{"compound": "baddeleyite (zirconia)", "system": "Zr self-interstitial, charge 0, atom: Zr with 7 O at 2.14 to 2.44 Å and 3 Zr at 2.61 to 2.86 Å, part of the defect", "method": "PBEsol ΔSCF on r2SCAN geometries", "remark": "such values missed their lab check, which had only other elements", "Zr 3d core-level shift (CLS) referenced to the ideal bulk crystal [eV]": -3.34}